Calculated properties

According to GW (G0W0@PBE), α-WO3 [P4/nmm] has a calculated band gap of 1.1 eV. Measurements on WO3 (P21/c) find a band gap of 2.7 eV.

According to PBE0@PBE, a two-dimensional crystal of Ga2SeS has a calculated band gap of 3.2 eV.